Computed values

otherwise bare InP(001)(2×4) mixed-dimer surface, reaction CH3* → CH3(g) (desorption of a radical) at a surface In atom, one P neighbor left uncapped, A$_{cell}$ = 2.77 nm² | RPBE//r²SCAN+rVV10 (remark: not checked against measurements) | desorption reaction energy 1.14 eV
H-covered AlN(0001), reaction H* → H(g) (desorption of a radical) at a surface Al atom, H on three top atoms in four, 1.00 nm² cell | ωB97M-V//r²SCAN+rVV10 (remark: not checked against measurements) | desorption reaction energy 4.03 eV